{"compound": "MoSi2", "space_group": "I4/mmm, tetragonal", "system": "decohesion at a (001) layer of selenium atoms substituting for silicon, C11b-type structure, Se coverage 2.44 nm⁻² (1 per 4 in-plane primitive cells), neutral supercell, cut across a 1.33 Å interplanar gap, both faces Si-terminated", "method": "RPBE on rescaled r2SCAN geometries", "remark": "not checked against measurements", "change in the work of rigid separation from the pure host value, per selenium atom [eV]": -2.57, "maximum traction under rigid separation (estimated at the r2SCAN peak-traction opening) [GPa]": 26.9, "relative shift of the maximum traction from the pure-crystal value, estimated at the opening of maximum traction in r2SCAN [%]": -16.3}
{"compound": "amorphous In-Ga mixed oxide with a molar In-to-Ga ratio of 1:1", "system": "O atom (bonded to 3 Ga at 1.84 to 2.01 Å), melt-quench model no. 5, without defects", "method": "HSE06 on r2SCAN geometries", "remark": "such values missed their lab check; a learned potential made the glass", "¹⁷O NMR quadrupolar coupling parameter C_Q [MHz]": 5.38}
{"compound": "amorphous Ga-Zn oxide (Ga:Zn = 5:1)", "system": "O atom (neighbours Ga at 1.82 Å (which has 3 O), Ga at 1.91 Å (5 O), Zn at 1.97 Å (5 O); 2.67 Å from the defect) at an O vacancy with one H 2.5 Å away (charge 0; as H on metal; the missing O was bonded to 2 Ga and 1 Zn; the metals nearest to the vacant site are Ga at 1.7 Å, Ga at 1.8 Å, Zn at 2.4 Å, Ga at 2.9 Å and Ga at 3.1 Å)", "method": "LAK on r2SCAN geometries", "remark": "a learned potential made the glass; this form is never the stable one in HSE06", "l = 0 component of the spin population in the atom's PAW augmentation sphere [electrons]": 0.003, "p spin population ρp inside the atom's PAW sphere [electrons]": 0.063}
{"compound": "gaseous SiH2ClBr", "system": "name: bromochlorosilane", "method": "binary-encounter-Bethe (BEB) theory on G0W0 levels//ωB97X-D3(BJ)", "remark": "not checked against measurements", "total cross section for ionization by electron impact at 100 eV [Å²]": 10.6, "total cross section for ionization by electron impact at 200 eV [Å²]": 7.97, "total cross section for ionization by electron impact at 500 eV [Å²]": 4.46, "total cross section for ionization by electron impact at 1000 eV [Å²]": 2.65}
{"compound": "HfZrO4", "space_group": "Pc, monoclinic", "system": "Sr-on-Hf substitution adjacent to a Mg-on-Hf substitution, polar orthorhombic phase, Hf and Zr in alternate (001) planes, charge -1, spin 1/2, about C1 symmetry, nucleus: Zr with 7 O at 2.04 to 2.50 Å, 3.46 Å from the atom with the most spin", "method": "HSE06", "remark": "this charge is never the stable one; the isotropic part lacks core polarization", "⁹¹Zr anisotropic hyperfine coupling constant b (A∥ = a + 2b) [MHz]": -0.54}
{"compound": "reaction Cu(P(CH3)3)(acac)* → Cu(CH3C(O)CHC(CH2)O)(P(CH3)3)* + H* on Al-terminated θ-CuAl2(001) precovered with 1.6 acac per nm²", "system": "1.83 nm² cell, acac: acetylacetonate", "method": "RPBE//rev-vdW-DF2", "remark": "the surface itself rearranges; any barrier to entering the layer is left out", "ETS − E(gas-phase reactant) [eV]": 0.72}
{"compound": "monoclinic HfO2", "space_group": "P21/c, monoclinic", "system": "Cu interstitial defect adjacent to a S-on-O substitution, charge 0, spin 1/2, on the O site with 3 Hf at a mean 2.08 Å, about C1 symmetry, nucleus: S with 1 Cu at 2.20 Å and 3 Hf at 2.42 to 2.54 Å, part of the defect, 2.2 Å from the atom with the most spin", "method": "PBEsol on HSE06 geometries", "remark": "this charge is never the stable one", "³³S quadrupolar coupling constant CQ [MHz]": -12.3, "spin-up minus spin-down electron count in the atom's Voronoi cell [electrons]": 0.010}
{"compound": "the reaction cyclo[CCCHCHCHCH]* → CCHCHCHCHC* on Ir(100)", "method": "rev-vdW-DF2", "stretched C–C distance of the dissociating bond in the transition state [Å]": 2.22, "TS imaginary mode frequency with a frozen slab (absolute value) [cm^-1]": 465, "net charge on the adsorbate at the saddle point (Bader partitioning) [e]": -0.50, "zero-point energy correction to the forward activation energy [eV]": -0.10}
{"compound": "anosovite-type Ta3N5", "system": "Re-on-Ta substitution, Wyckoff position 8f, coordinated by 6 N at 2.09 Å on average", "method": "HSE06", "emission FWHM at 300 K for hole capture in charge state +1 [eV]": 0.51}
{"compound": "GaN", "system": "H interstitial defect adjacent to a F-on-N substitution, total spin moment of 0 μB in the +3 charge state and 1 μB in the +2 charge state", "method": "HSE06", "remark": "one charge is never the lowest (negative U); the pair isn't bound at some charges; from an extrapolated curve; such values missed their lab check", "reorganisation energy λ for q = +2, starting at the q = +3 equilibrium geometry [eV]": 0.84}
{"compound": "O vacancy with 2 added H near the interface of Al2O3 on Ga-terminated GaAs(001)", "system": "0.1 Å into the amorphous Al2O3 from interface 1, the upper cation-terminated (001) face of GaAs against Al2O3", "method": "HSE06", "remark": "one site in one model; includes a wider rearrangement of the stack; this method missed its lab check", "(+2/0) charge transition level above the VBM of GaAs [eV]": 0.93}
{"compound": "gas-phase oxidative addition Cu(hfac) + HCl → CuH(hfac)Cl", "system": "hfac: hexafluoroacetylacetonate", "method": "ωB97X-D3(BJ)", "atomic charge of Cu in the first reactant from Hirshfeld population analysis [e]": 0.47, "d(Cl–H) of the reacting bond in the second reactant [Å]": 1.28, "second-reactant Mayer bond order for the Cl–H bond that undergoes reaction": 0.99, "Hirshfeld charge on Cl in the second reactant [e]": -0.13}
{"compound": "Zr2Al2O7 glass", "system": "reaction Al-O + HCl → Al-Cl + H-O of one molecule with one Al-O bond, at one 1.85 Å bond between the attacked Al (bonded to 5 O) and the leaving O (bonded to 1 Al and 3 Zr, at 91°, 101° and 110° to the bond), selected for its low transition state", "method": "r2SCAN on r2SCAN+rVV10 geometries", "remark": "the same calculation in r2SCAN+rVV10 missed its lab check on reaction energies; a learned potential made the glass; other bonds change too; the search is unsure in glasses with a metal; the molecule falls apart with no barrier; the attacked bond doesn't fully break", "energy change on reaction, starting from the free gas and the gas-free glass (negative when favoured) [eV]": 0.73}
{"compound": "Si2H6 on the clean wurtzite ZnO(10-10) surface", "system": "coverage 0.75 per nm², reacted: split into Si2H4 (on O and Zn) and 2 × H (on Zn), 2 Si-H bonds opened", "method": "ωB97M-V//r2SCAN+rVV10", "remark": "not checked against measurements; other products may be lower", "reactive adsorption energy from the gas (negative if exothermic) [eV]": -2.50}
{"compound": "amorphous Al2O3 film with TiN(001) top and bottom electrodes and 5.2 × 10¹⁴ cm⁻² of extra oxygen", "system": "Ti atom (bonded to 5 N at 2.05 to 2.16 Å; 2.2 Å from the defect's centre; 4.3 Å into the electrode from the electrode's other outer plane) at an N vacancy (4.3 Å into the electrode from the electrode's outer plane) in a stack", "method": "r2SCAN ΔSCF", "remark": "atoms' shifts narrowly missed their lab check; one small model of the interface; the stack has a lower, rebuilt form", "Ti 2p core-level shift relative to the same atom in the defect-free structure [eV]": -0.31}
{"compound": "gas-phase protolysis Mo(CH2CHCH2)Cp(CO)2 + H2O2 → Mo(OOH)Cp(CO)2 + CH3CHCH2", "method": "PBE0-D3(BJ)//ωB97X-D3(BJ)", "remark": "the same calculation in ωB97M-V missed its lab check on activation energies; part of the path wasn't followed, so the barrier may be higher", "enthalpy of the singlet transition state relative to the separated reactants at 298 K [kJ mol⁻¹]": 84.9}